First-principles data

## AlSbO$_{4}$ [C222$_{1}$], under 1.5 GPa
PBE results
relative enthalpy ΔH vs. the P3121 polymorph: 21.25 meV per atom

## trigonal Se [P3221], at 1.5 GPa
B3LYP results
remark: doubtful: it includes the strain energy of another functional's geometry
relative enthalpy ΔH vs. the P3121 polymorph: -0.220 meV per atom